DFT results

Within DFT-PBEsol, Cu2NbPt5 (space group #139) is found to have a formation enthalpy of -0.43 eV/atom.